DFT results

[r2SCAN+rVV10] a free-standing (001) film of 6 cation layers cut from polar orthorhombic (Pca21) Hf0.5Zr0.5O2, polar axis c, Hf and Zr in alternate planes, at +3% biaxial strain, with 1 × (OH⁻ added on the positive face and H⁺ added on the negative face) per 28 Å² cell (remark: not checked against measurements): bulk energy difference ΔE (equally strained parent crystal minus unstrained monoclinic P21/c) = 120.3 meV per cation
[PBEsol on r2SCAN+rVV10 geometries] free-standing (001) slab of tetragonal (P42/nmc) HfO2 with 6 cation layers, 3.6 × 3.6 × 5.2 Å cell setting, +3% equibiaxial strain, adsorbate-free, no symmetry breaking allowed (remark: not checked against measurements): bulk energy difference ΔE (equally strained parent crystal minus unstrained monoclinic P21/c) = 240.7 meV per cation
[LDA on r2SCAN+rVV10 geometries] free-standing (110) slab of tetragonal (P42/nmc) ZrO2 with 6 cation layers, indexed with a = 3.6 Å, b = 3.6 Å, c = 5.2 Å, clean slab biaxially strained by -1.5% (remark: not checked against measurements): bulk energy difference ΔE (equally strained parent crystal minus unstrained monoclinic P21/c) = 40.0 meV per cation